Simulation summary

compound; symmetry; system; functional; result
GeSe2; -; two-dimensional (2D) nanosheet, bilayer, one layer rotated by 180°, Se directly above Se; r2SCAN+D3(BJ); ionization potential 5.9 eV
Ni6MoCr; Pmm2, #25; 1/1 superlattice; DFT-r2SCAN; calculated VBM–CBM gap 0.0 eV